Calculated properties

formula; space group; system; method; result
monoclinic Ge3Se4; C2/m; (110) surface plane, slab thickness = 10.7 Å; PBEsol; "⟨dNN⟩ 2.479 angstrom; slab thickness between the outermost nuclei 9.555 angstrom; closest atom–atom distance 2.386 angstrom"
MgYAu4Zn2; -; (11-20) film, about 9 Å thick, with Cu for the outermost Au; PBEsol; "⟨dNN⟩ 2.581 angstrom; vertical distance between the top and bottom atoms 7.425 angstrom; distance from a substituted site to the nearest host atom in the film 2.433 angstrom"
hexagonal SnAuBa; P6_3/mmc; (11-20) surface plane, slab thickness = 4.7 Å; r2SCAN; "⟨dNN⟩ 2.911 angstrom; slab thickness between the outermost nuclei 3.336 angstrom; closest atom–atom distance 2.682 angstrom"
hexagonal Sn5NiY3; P-62m; (10-10) surface plane, slab thickness = 19.9 Å; r2SCAN; "⟨dNN⟩ 2.850 angstrom; slab thickness between the outermost nuclei 18.08 angstrom; closest atom–atom distance 2.680 angstrom"